compound & space group & theory & magnetic moment [Bohr magnetons per atom] \\
\hline
Fe3Ni3Pd2 & Pmmm & DFT-r2SCAN & 1.53 \\
VFePt & Cmcm & DFT-r2SCAN & 0.00 \\
Mn11Si5 & Pm-3m & DFT-r2SCAN & 0.06 \\
Sr$_{4}$Fe$_{3}$ReO$_{12}$ & Im-3m & r2SCAN+U & 0.00 \\